Within r2SCAN, an O atom (bonded to 1 In, 1 Ga and 1 Zn; 3.47 Å from the defect) at interstitial H (charge -1; as a hydroxyl; nearest metals Ga at 2.4 Å, Ga at 2.5 Å, Zn at 2.5 Å, Ga at 2.6 Å and In at 2.7 Å) in InGaZnO4 quenched into the amorphous state at 3 K ps⁻¹ (remark: such values missed their lab check; a learned potential made the glass; metals trap two of the electrons, and in HSE06 such forms are almost never as stable as charge +1; includes a lasting rearrangement of the glass) is found to have a nuclear quadrupole coupling constant C_Q of ¹⁷O of -4.62 MHz and an EFG tensor asymmetry of 0.76.